Experimentally, Pt (Fm-3m) has a bulk modulus of 275.3 GPa. Calculations on Pt (platinum) with EAM (force field) yield a bulk modulus of 281 GPa. Calculations on ordered Sn$_{0.5}$Ge$_{0.5}$ (F-43m) (external pressure of 4 GPa) with PBEsol yield a bulk modulus of 72 GPa. With SevenNet-0 (machine-learned potential), we obtain for VHf2TaO8 (Cmm2) a bulk modulus of 190 GPa. Calculations on ordered MoSi$_{0.5}$Ge$_{1.5}$ (Pm) with PET-OMat-S (machine-learned potential) yield a bulk modulus of 153 GPa. With SevenNet-0 (machine-learned potential), we obtain for Li2SnF6 (P-31m) a bulk modulus of 56 GPa. In the lab, PbTiO3 (tetragonal perovskite, P4mm) shows a bulk modulus of 88 GPa (single crystal, Brillouin light scattering). With PBE, we obtain for cubic perovskite lead titanate a bulk modulus of 172 GPa. With SevenNet-l3i5 (machine-learned potential), we obtain for CuO (cupric oxide) (Fm-3m) a bulk modulus of 172 GPa. Calculations on Ru$_2$CoCu intermetallic (Pmm2) with PET-OMat-S (machine-learned potential) yield a bulk modulus of 202 GPa. With PET-MAD-S 1.6 (machine-learned potential), we obtain for ordered Sc$_{0.5}$In$_{0.5}$N (P3m1) a bulk modulus of 196 GPa. With PBE, we obtain for HfSiC2 (P63mc) a bulk modulus of 163 GPa. Calculations on Sn$_2$PbSSe$_2$ (P3m1) with PET-OMAD-S (machine-learned potential) yield a bulk modulus of 53 GPa. In experiments on CdAl2Se4 (defect chalcopyrite, I-4), the bulk modulus is 52.1 GPa (second-order Birch-Murnaghan fit, high-pressure X-ray diffraction). Calculations on spinel cadmium aluminum selenide (in the unit cell of CdCr$_2$Se$_4$) with PBE yield a bulk modulus of 72 GPa. Calculations on Ti$_3$Mo$_5$ intermetallic (C2/m) with PET-MAD-S 1.6 (machine-learned potential) yield a bulk modulus of 165 GPa. With rigid-ion Morse (force field), we obtain for the barium strontium zirconium oxide BaSrZr$_2$O$_6$ (Amm2) (remark: doubtful) a bulk modulus of 181 GPa. With PBE, we obtain for Pb2GeSi (R3m) a bulk modulus of 38 GPa. Calculations on NiAgCu$_2$ intermetallic (P2) with SevenNet-0 (machine-learned potential) yield a bulk modulus of 130 GPa. With SevenNet-l3i5 (machine-learned potential), we obtain for Ti7NiSi8 (Pm) a bulk modulus of 154 GPa. With PET-MAD-S 1.6+D3(BJ) (machine-learned potential), we obtain for In$_8$Te$_2$Se$_3$S$_3$ (P3m1) a bulk modulus of 29 GPa. Calculations on TaSi$_3$Ge$_4$ (P-43m) with LDA yield a bulk modulus of 82 GPa. Calculations on ordered Hg$_{0.5}$Zn$_{0.5}$Se (P6$_3$mc) with PBEsol yield a bulk modulus of 56 GPa. Calculations on the indium gallium aluminum nitride InGaAlN$_3$ (Cm) with PBE yield a bulk modulus of 157 GPa. With PET-OMat-S (machine-learned potential), we obtain for Zn$_3$Mg$_3$TeS$_2$Se$_3$ (P31m) a bulk modulus of 50 GPa. Measurements on Sn (Fd-3m) find a bulk modulus of 42.5 GPa (semiconducting form). Calculations on α-Sn (Fd-3m) with PBE yield a bulk modulus of 36 GPa. With SevenNet-l3i5 (machine-learned potential), we obtain for Ge7C3 (Imm2) (remark: doubtful: it relaxed to a cell whose proportions differ from the given one's by over 8%) a bulk modulus of 85 GPa. With SevenNet-0+D3(BJ) (machine-learned potential), we obtain for ZrHfGe$_2$O$_8$ (C222) a bulk modulus of 172 GPa. Calculations on CaHfAu$_2$Sn$_4$ intermetallic (P4/mmm) with PET-OMAD-S (machine-learned potential) yield a bulk modulus of 75 GPa. Calculations on the barium zirconium tin oxide Ba$_2$ZrSnO$_6$ (P4/mmm) with rigid-ion Morse (force field) yield a bulk modulus of 167 GPa. Calculations on Zn$_5$HgSe$_2$Te$_4$ (P3m1) with Stillinger-Weber (force field) yield a bulk modulus of 59 GPa. With PET-MAD-S 1.6 (machine-learned potential), we obtain for GaPO$_4$ (gallium phosphate) (I-4) a bulk modulus of 26 GPa. With PET-OMAD-S (machine-learned potential), we obtain for TiTaNb$_2$ intermetallic (Pmmm) a bulk modulus of 141 GPa. Calculations on AlAg (R-3m) with EAM (force field) (remark: doubtful: it relaxed to a cell whose proportions differ from the given one's by over 8%) yield a bulk modulus of 109 GPa. Calculations on Ti$_4$PtAl$_7$ intermetallic (Pmmm) with PET-OMat-S (machine-learned potential) yield a bulk modulus of 117 GPa.